At the r²SCAN level, the (11-20) surface plane of ferrous selenide (space group P6_3/mmc, No. 194) (3.7 Å slab) shows a calculated E_gap of 0.00 eV.
At the LDA level, Cu4AgAl intermetallic (space group Pm, No. 6) (remark: doubtful: it includes the strain energy of another functional's geometry) shows a heat of formation of -0.01 eV per atom.